DFT results

At the HSE level, B2AsP [Pmc21] shows an electron effective mass m* of 0.29 mₑ.

At the GLLB-SC level, SnO [Pmn21] shows an electron effective mass m* of 0.36 mₑ.

At the GGA-PBEsol level, YTaO4 [Cmc21] shows an electron effective mass m* of 1.63 mₑ.

At the WC level, BiSbTe₂Se₂ [C2/m] (2 + 2 superlattice) (remark: doubtful: the gap is so narrow that the bands may be inverted) shows an electron effective mass m* of 0.18 mₑ.

At the SOGGA level, MgHgS₂ [I-42d] shows an electron effective mass m* of 0.17 mₑ.

According to DFT-LDA, Sr2SiGeO6 [P4/mmm] (1 + 1 superlattice) has an electron effective mass m* of 0.26 mₑ.

According to GGA-PBEsol, CsBaSb [P4/nmm] has an electron effective mass m* of 0.26 mₑ.

At the SOGGA level, Cs2AuCuTeSe [C2/m] (2 + 2 superlattice) shows an electron effective mass m* of 0.36 mₑ.

At the DFT-LDA level, chalcopyrite MgSiAs2 [I-42d] shows an electron effective mass m* of 0.34 mₑ.

According to rev-vdW-DF2, In2H2SeS [P-1] (2 + 2 superlattice) has an electron effective mass m* of 0.27 mₑ.

According to SOGGA, Cs₂LaScCd₂S₆ [C2/m] (1 + 1 superlattice) has an electron effective mass m* of 1.05 mₑ.

At the GGA-PBEsol level, LaScAl₂O₆ [P4/mmm] (1 + 1 superlattice) shows an electron effective mass m* of 0.74 mₑ.

At the HSE level, PbMgSeTe [P6₃mc] shows an electron effective mass m* of 0.34 mₑ.

According to r²SCAN, TiSnS₄ [P-4m2] (2 + 2 superlattice) has an electron effective mass m* of 0.53 mₑ.

According to MS-B86bl, MgYCuAsP [P3m1] (1 + 1 superlattice) has an electron effective mass m* of 0.50 mₑ.

According to TASK, wurtzite MgS [P63mc] has an electron effective mass m* of 0.32 mₑ.